Computed values

Compound  Space group  Case  Functional  Result
RuTa₃  Pm-3n  Zr replacing Ta, 1 out of 24  optB86b-vdW  DOS within ~0.4 eV of E_F 0.664 states/eV per atom
SnZn₂Ru₄Ge  P4/mmm  neutral Ge-on-Zn antisite (8-fold site), cell size N_atoms = 32  r2SCAN  DOS within ~0.4 eV of E_F 0.794 states/eV per atom
USSe  Pnma  -  r2SCAN+SOC  DOS within ~0.4 eV of E_F 0.732 states/eV per atom; largest local magnetic moment (spin contribution) 1.993 μB; max. abs. orbital moment on a single atom 1.240 μB
Ta₂ScBa₃O₉  P-3m1  F replacing O (next to 2 Ta), 1 out of 18  PBEsol  DOS within ~0.4 eV of E_F 0.236 states/eV per atom
Hf4Zr2C5  R-3m  Nb substituting for Hf (site 1 of 2), 1 in 12  PBEsol  DOS within ~0.4 eV of E_F 0.394 states/eV per atom
GeSi₆C  Pmm2  -  PBEsol  DOS within ~0.4 eV of E_F 0.100 states/eV per atom
TaAlCo4  F-43m  -  AM05  DOS within ~0.4 eV of E_F 1.273 states/eV per atom
In₃RhIrTi₃  P3  Pt replacing Rh, 1 out of 6  HSEsol  DOS within ~0.4 eV of E_F 0.338 states/eV per atom
Sc4PdAu2Ga  R-3m  In substituting for Ga, 1 in 4  OFR2  DOS within ~0.4 eV of E_F 0.699 states/eV per atom
PdCu₇Sr₈  Amm2  close dopant pair  PBEsol  DOS within ~0.4 eV of E_F 0.596 states/eV per atom
SnMo₃S₆Se₂  P3m1  -  GFN1-xTB (tight binding)  DOS within ~0.4 eV of E_F 0.116 states/eV per atom
Ru3CoRh2Al6  Cmmm  -  r2SCAN  DOS within ~0.4 eV of E_F 0.431 states/eV per atom